CdAsP [I212121] was studied in DFT (LDA), where its ΔE_mix vs. I4122 CdAs2 and I4122 CdP2 equals 23.07 meV atom⁻¹.